formula  case  theory  remark  ¹¹⁵In C_Q [MHz]
amorphous InGaZnO4  In atom (bonded to 5 O at 2.03 to 2.24 Å), defect-free, quenched sample 3  HSE06 on r2SCAN geometries  such values missed their lab check, which had only other elements; a learned potential made the glass  -298